First-principles data

AM05 gives the (11-20) surface of Ga5As4Sb (space group R3m) (8.3 Å film) (remark: doubtful: it includes the strain energy of another functional's geometry) a surface energy γ of 0.56 J/m². PBE+D3(BJ) predicts that the point defect Sb$_{Se}$ (site 4 of 4) in trigonal ordered In$_{0.75}$Ga$_{0.25}$Se (space group P3m1) (under -2% of biaxial strain in the (0001) plane, 6.25% Sb) has a unit-cell parameter a of 3.883 Å, a lattice parameter c of 16.90 Å, an average distance from the dopant site to its 3 nearest neighbors of 2.841 Å and a per-atom volume change ΔV/V$_{0}$ of 1.049 %.